First-principles data

Task: estimate the r2SCAN+rVV10 result for tetragonal AgCuIn$_2$Te$_4$ [I-42m] (temp. 300 K).
Answer: median free path (heat carriers) 110 nm, median speed (heat carriers) 1.7 km/s and median lifetime (heat carriers) 50 ps

Task: estimate the r2SCAN+U result for orthorhombic MnV$_2$O$_5$ [Cmcm] (temp. 300 K).
Answer: median free path (heat carriers) 58 nm, median speed (heat carriers) 3.7 km/s and median lifetime (heat carriers) 12 ps

Task: estimate the r²SCAN result for Sr4Zr4O11 [Pm] (at 300 K).
Answer: median free path (heat carriers) 13 nm, median speed (heat carriers) 3.0 km/s and median lifetime (heat carriers) 4.2 ps

Task: estimate the r²SCAN result for trigonal Ba$_3$MgTaNbO$_9$ [P3m1] (temp. 300 K).
Answer: median free path (heat carriers) 35 nm, median speed (heat carriers) 2.9 km/s and median lifetime (heat carriers) 10 ps

Task: estimate the r²SCAN result for monoclinic LiNb$_3$O$_8$ [Cm] (temp. 300 K).
Answer: median free path (heat carriers) 18 nm, median speed (heat carriers) 3.2 km/s and median lifetime (heat carriers) 4.8 ps

Q: What does r²SCAN give for rhombohedral MgIn$_2$SnO$_6$ [R3] (temp. 600 K)?
A: The median free path (heat carriers) is 46 nm, the median speed (heat carriers) is 3.3 km/s and the median lifetime (heat carriers) is 11 ps.

Task: estimate the r2SCAN+rVV10 result for trigonal BaSr$_2$Sb$_2$ [P-3m1] (temp. 600 K).
Answer: median free path (heat carriers) 11 nm, median speed (heat carriers) 2.0 km/s and median lifetime (heat carriers) 4.8 ps

Q: What does r²SCAN give for monoclinic CaO$_2$ [C2/c] (temp. 300 K)?
A: The median free path (heat carriers) is 14 nm, the median speed (heat carriers) is 3.7 km/s and the median lifetime (heat carriers) is 3.6 ps.